Simulation summary

YbPdPtPb [P4/mmm, no. 123], 3:3 superlattice by MACE-MPA-0 (machine-learned potential) => cell volume per atom 20.5 Å³ per atom
MnFe [Pm-3m, no. 221] by PBEsol => ΔE_f 0.08 eV atom⁻¹
VZnAlGa [I-4m2], 1 + 1 superlattice by PET-OMAD-S (machine-learned potential) => bulk modulus K 126 GPa
KRbInCuCl6 [F-43m], 1 + 1 superlattice by PBEsol => ΔE_f -1.38 eV atom⁻¹
BaPtInGe2 [I4mm, no. 107] by HSE06 => cell volume per atom 23.4 Å³ per atom
Ni2ZrTi [Pm], 1 + 1 superlattice by r²SCAN => electronic density of states near the Fermi level (within about 0.4 eV) 0.718 states/eV per atom
Co2Ir2Rh [P4/m, no. 83], 1:1 superlattice by r²SCAN => electronic density of states near the Fermi level (within about 0.4 eV) 1.130 states/eV per atom, near-E_F spin polarization -20.15 %, maximum local spin moment 1.961 μB
Ce2IrPtSi2 [Imm2, no. 44], 1:1 superlattice by HSE06 => calculated VBM–CBM gap 0.00 eV
CdBr2, 2D form, two monolayers stacked with a 180° twist, bromine above bromine by r2SCAN+D3(BJ) => interlayer binding energy E_b of the two sheets 0.117 J m-2
Ag2PbSe3 [Cmc21, no. 36] by PBEsol => cell volume per atom 27.9 Å³ per atom
Mg2PN3 [Cmc21] by HSE06 => median optical transition energy 10.81 eV
NaSrSb [F-43m, no. 216] by LDA => m_e* 0.17 mₑ